* NbMnRuIr (F-43m), -0.5% biaxial strain in the (111) plane: HSE12s net spin moment 1.24 μB/atom
* TiMnRu₂ (P4/mmm): r²SCAN-L net spin moment 0.81 μB/atom